DFT results

Calculations on the reaction H2(g) + Cl* → H* + HCl(g) (exchange with a surface group; the two bonds swap partners) at a surface Si atom at a step's edge on bilayer-stepped 4H-SiC(0001̄), otherwise H-saturated (a neighbouring Si bears H, 2.62 nm² cell) with r2SCAN+rVV10 yield a Bader partial charge of the reacting silicon atom at the transition state of 2.74 e and a Bader partial charge of the reacting chlorine atom at the transition state of -0.74 e.